Calculated properties

compound & case & method & remark & E$_{form}$ (ref. H$_2$O(g), CH$_4$(g), H$_2$(g)) [eV] & change in adsorption energy relative to the clean surface (positive = weaker binding) [eV] \\
\hline
COOH(ads) on O-precovered Ru(0001) with an O areal density of 11.8 × 10^14 cm⁻² & 1.02 nm² cell & optB88-vdW//rev-vdW-DF2 & the same calculation in rev-vdW-DF2 missed its lab check on clean surfaces & 1.76 & 0.80 \\